Computed values

Compound, Functional, Remark, Allen–Feldman thermal conductivity κAF at room temperature [W m-1 K-1], Thermal diffusivity α at room temperature [mm²/s]
amorphous ZrO₂-TeO₂ (molar ratio 42:58), r²SCAN+rVV10, a learned potential made the glass; this method failed its lab check; its conductivities tend to be low, 0.585, 0.278
amorphous Se₃₇Ge₃₄As₂₉, r²SCAN+rVV10, a learned potential made the glass; this method failed its lab check; its conductivities tend to be low, 0.186, 0.127
amorphous Ta74Ti26 oxide, r²SCAN+rVV10, a learned potential made the glass; this method failed its lab check; its conductivities tend to be low, 0.755, 0.328
"amorphous Ta₂O₅–Bi₂O₃ (53 mol% Ta₂O₅, 47 mol% Bi₂O₃)", r²SCAN+rVV10, a learned potential made the glass; this method failed its lab check; its conductivities tend to be low, 0.607, 0.281